First-principles data

| Crystal | Space group | Case | Functional | Remark | Result |
|---|---|---|---|---|---|
| rhombohedral lithium tantalum niobium oxide Li2TaNbO6 | #148 | - | r2SCAN | - | m_h* (harmonic average over directions) 1.723 m_0 |
| rhombohedral In2TeSe | #160 | two-dimensional crystal, 2-layer slab | PBE+D3(BJ) | doubtful | ionization potential (IP) 5.07 eV |
| VSi2 | - | (0001) film, about 11 Å thick, with Ti for the outermost V | PBE | doubtful | workfunction 3.56 eV |
| TaTiSi2 | - | (100) film, about 7 Å thick (on the ordered crystal's own axes) | PBE | - | lattice parameter a 4.560 Å; b 7.540 Å; mean nearest-neighbour distance 2.587 Å; thickness d from the bottommost to the topmost atom 5.463 Å |
| CoNiAl2 | P21 | - | MEAM (force field) | without LO-TO splitting | highest-frequency Γ mode without LO–TO splitting 448 1/cm |
| tetragonal palladium nickel germanide PdNiGe | #129 | (100) facet, 9.1 Å thin film | RPBE | - | density of states within about 0.2 eV of the Fermi energy 0.381 states/eV per atom |
| Pb (elemental lead) | - | (0001) surface slab, roughly 15 Å in thickness, outermost Pb sites occupied by Ge | PBE | - | workfunction 4.41 eV |
| In (indium metal) | - | (111) surface slab, roughly 10 Å in thickness, outermost In sites occupied by Pb | r2SCAN | doubtful | density of states within about 0.2 eV of the Fermi energy 0.405 states/eV per atom |